Calculated properties

Compound  Case  Method  Remark  (+1/0) charge transition level above the a-InGaZnO4 VBM [eV]
N on O's site near the interface of amorphous SiO2 on amorphous InGaZnO4 (model 2)  6.4 Å into the amorphous InGaZnO4 from interface 1  HSE06  one site in one model; a metastable level; a nearby site is lower; a lower state of another sort isn't counted; includes a wider rearrangement of the stack; this method missed its lab check  1.62
an O vacancy near the interface of amorphous Al2O3 on amorphous InGaZnO4  2.4 Å into the amorphous InGaZnO4 from interface 1, at a site bonded to 2 Ga + 1 Zn  TASK  one site in one model; a metastable level in HSE06; the glass itself may hold the carrier; the same calculation in HSE06 missed its lab check  1.50